When Sn2O (No. 21) is calculated with r2SCAN+rVV10, the calculated density is 5.73 g/cc, the energy above the convex hull of competing phases is 187 meV atom⁻¹, the atomization energy per atom is 4.05 eV atom⁻¹ and the density of states at the Fermi level is 0.04 per eV per atom. We ran PBEsol on ScTi9Te12 (C2/m) and found that its calculated density is 6.61 g/cc, its energy above the convex hull of competing phases is 66 meV atom⁻¹ and its density of states at the Fermi level is 0.64 per eV per atom.